## AgTb₂KSe₄ (#63)
r2SCAN+rVV10 results
remark: 4f moments left out
net moment: 0.0 μB/atom

## Be₂Si₂As₃P (#5)
r2SCAN results
density: 3.73 g/cm³
energy above competing phases: 4 meV/atom
cohesive energy: 3.94 eV/atom